First-principles data

When the surface reaction CH₃C(CH₂)(CH₃)NH₂(ads) + O(ads) → CH₃C(CH)(CH₃)NH₂(ads) + OH(ads) on Mo(110) is calculated with harmonic transition-state theory on RPBE//rev-vdW-DF2, the log10(kf/s⁻¹) at 200 °C, per site at unit coverages is -1.5, the log10(kf/s⁻¹) at 300 °C, per site at unit coverages is 1.1, the log10(kf/s⁻¹) at 400 °C, per site at unit coverages is 2.9 and the lg(k_rev/s⁻¹) at 300 °C, site-normalised, unit coverages is 6.2.
When the reaction O-H* + MoF6 → O-MoF5* + HF at a full inhibitor layer of ethanol (bound by EtOH + OH* → C2H5O* + H2O; 3.4 per nm²), less one molecule per cell, on amorphous SiO₂ surface with an OH density of 4.1 nm⁻² (1.45 nm² supercell, gas pressure 10 Pa) is calculated with transition-state theory on r²SCAN+rVV10 (remark: not checked against measurements; one patch of a glass that a learned potential made; the slab has a lower form; with estimated vibrations), the common logarithm of the net per-site reaction rate in s⁻¹ at 250 °C, competition from other reactions ignored is -2.6, the common logarithm of the net per-site reaction rate in s⁻¹ at 400 °C, competition from other reactions ignored is -2.2 and the common logarithm of the net per-site reaction rate in s⁻¹ at 550 °C, competition from other reactions ignored is -2.0.
When the Ru-site vacancy at the Ru/Si-terminated surface of the CsCl-type RuSi(110) slab (non-reconstructed surface) is calculated with r²SCAN + transition-state theory with r²SCAN vibrations (remark: this method missed its lab check on pure metals' adatoms), the log10 of the defect diffusion coefficient along [001] in cm²/s at 300 °C is -20.9, the log10 of the surface diffusion coefficient for mass transport times layer thickness, δD_s in cm³/s, at 100 °C along [001] for the stoichiometric crystal is -41.2, the log10 of the surface diffusion coefficient for mass transport times layer thickness, δD_s in cm³/s, at 300 °C along [001] for the stoichiometric crystal is -30.6 and the log10 of the surface diffusion coefficient for mass transport times layer thickness, δD_s in cm³/s, at 400 °C along [001] for the stoichiometric crystal is -27.7.
When CF₃C(O)₂CC(CF₃)O* on Rh(211) is calculated with rev-vdW-DF2, the net atoms-in-molecules (AIM) charge of the adsorbate is -1.44 e, the adsorption-induced work function change at a coverage of one adsorbate per 1.78 nm² is 0.34 eV and the highest unscaled harmonic adsorbate frequency ω_max is 1437 1/cm.
We ran HISS on an O vacancy near the interface of amorphous SiO2 on amorphous InGaZnO4 (1.2 Å into the amorphous InGaZnO4 from interface 2, at a site bonded to 3 In) (remark: one site in one model; an unsure charge correction; the same calculation in HSE06 missed its lab check) and found that its effective electron correlation energy, U_eff, of the defect in charge state 0 is 1.99 eV.
We ran PBEsol (partly with r²SCAN force constants) + T-matrix and Boltzmann transport on the Zn_Ga defect in cubic GaAs (defect charge -1, carrier-phonon scattering not included) (remark: the same calculation in r2SCAN missed its lab check on dopants that give free carriers; the defect's scattering is probably a little low; the change in the bonds probably reaches beyond the atoms calculated) and found that its defect concentration giving ΔκL/κL,0 = −10% at 300 K is 1.4e+20 cm^-3.
When the aqueous cleavage of the In-O bond of In(OH)2(H2O)-OSn(OH)3 (a cluster model of an oxide of In, Ga, Zn or Sn, such as IGZO or ITO) by H2O2 (keeping its O-O bond) (3 additional explicit water molecules, 1 M etchant, pathway in which the metal first binds the incoming group) is calculated with LC-ωPBE-D3(BJ)/SMD//B3LYP-D4 (remark: this method missed its lab check; includes the metal's uptake of water; the metal may hold too few waters; forms with a further bridge, which can be much lower, were left out), the relative Gibbs energy of the pre-reactive complex (25 °C, separated reactants as zero) is -59.6 kJ mol⁻¹, the Gibbs free energy change at 25 °C from the separated reactants to transition state 1 (In-O bond-forming step) is -50.7 kJ mol⁻¹, the free energy of intermediate 1 (bond not yet cleaved, new ligand other than water bound to the metal) at 25 °C with respect to the separated reactants is -63.6 kJ mol⁻¹, the ΔG‡ of TS2 (2 H transfers) measured from the separated reactants at 25 °C is -56.2 kJ mol⁻¹, the Gibbs free energy of the second intermediate (bond intact, new non-water ligand on the metal) relative to the separated reactants at 25 °C is -69.1 kJ mol⁻¹ and the free energy of the third transition state (In-O bond breaking) with respect to the isolated reactants at 25 °C is -29.6 kJ mol⁻¹.
We ran r²SCAN with semicore states on an In atom (bonded to 6 O at 2.11 to 2.45 Å) in amorphous In-Ga-Zn oxide (In:Ga:Zn = 4:1:1) (defect-free, quenched sample 3) (remark: such values missed their lab check, which had only other elements; a learned potential made the glass) and found that its ¹¹⁵In quadrupolar coupling constant C_Q is 303 MHz.